Calculated properties

[HSE06] cubic Ti2Ni in Fd-3m, #227, La_{Ti} center (14-fold site), 1 out of 16: near-Fermi-level density of states (DOS, window half-width ≈ 0.4 eV) = 0.844 states/eV per atom
[r²SCAN+rVV10] trigonal WMo2S3Se3 in P3m1, #156, Ta_{Mo} center (next to 3 S and 3 Se), 1 out of 8 (remark: doubtful): calculated largest energy gap near the Fermi level = 0.261 eV
[LDA] tetragonal CsNiC2N2Br in I4/mmm, #139, neutral Ni_{Br} center, 28 atoms per supercell (remark: doubtful: the moment doesn't fit the electron count, so bands are partly filled on this k-mesh): M_tot per cell = 4.106 μ_B, highest spin magnetic moment among all atomic sites = 1.351 μ_B
[HSE06] monoclinic TaAu5 in C2/m, #12, (100) surface plane, film thickness 6.0 Å (remark: doubtful: it includes the strain energy of another functional's geometry): surface energy = 0.9 J/m2
[r2SCAN] Ta3NbMn2Ru6 in I4mm: E_f = -0.4 eV/atom
[r2SCAN] monoclinic ordered In0.25Al0.125Ga0.625As0.75Sb0.25 in Pm, #6, close dopant pair: shortest Al···Al pair distance d_min = 4.161 Å
[r2SCAN] fluorite-type platinum dialuminide in Fm-3m, #225, Li_{Pt} center, 1 out of 16: near-Fermi-level density of states (DOS, window half-width ≈ 0.4 eV) = 0.357 states/eV per atom
[SevenNet-l3i5 (machine-learned potential)] orthorhombic Rh3Co7 in Amm2, #38: mean atomic volume = 12 Å³ per atom
[r²SCAN+D3(BJ)+SOC] tetragonal HfZr4C4N in I4/mmm, #139, (001) surface plane, film thickness 11.6 Å (remark: doubtful: it includes the strain energy of another functional's geometry): surface energy = 2.2 J/m2
[vdW-DF3-opt2] Au2Al, (110) surface slab, ≈8-Å-thick layer (remark: doubtful): vacuum work function = 4.9 eV
[r2SCAN] t-zirconium dioxide, W_{Zr} center, 1 out of 8: M_tot per cell = 2 μ_B, highest spin magnetic moment among all atomic sites = 1.540 μ_B
[HISS] tetragonal FeCoPtNi in I-4m2, #119, (100) surface plane, film thickness 7.3 Å (remark: doubtful: the cells may be in different spin or electronic states, so their differences needn't come from the stated change): near-Fermi-level density of states (DOS, window half-width ≈ 0.2 eV) = 0.272 states/eV per atom, spin polarization P close to the Fermi level = -17.41 %
[HSE06] rhombohedral BaMoF6 in R-3m, #166, (11-20) surface plane, film thickness 7.5 Å: net magnetic moment μ = 0.2 μB per atom
[r2SCAN] NiAuSn4 in P21/c: a-axis length = 6.506 Å, lattice parameter b = 6.497 Å, c-axis lattice parameter = 6.657 Å, crystallographic density D_x = 8.696 g/cm^3, mean NN distance = 2.556 Å, interaxial angle β in the conventional cell = 97.52 deg
[r2SCAN] Ca3NiGa3 in P-1, Sc substituting for Ca (next to 6 Ga and 2 Ni), 1 in 12: a-axis length = 4.118 Å, lattice parameter b = 5.894 Å, c-axis lattice parameter = 14.00 Å, average nearest-neighbor distance at the 8-coordinate dopant site = 2.987 Å, relative change in volume per atom = -2.052 %
[MACE-MPA-0 (machine-learned potential)] Ag2GaSnSe4 in I-4, Li substituting for Ag (site 1 of 2), 1 in 10: substitution energy E_sub = -1.8 eV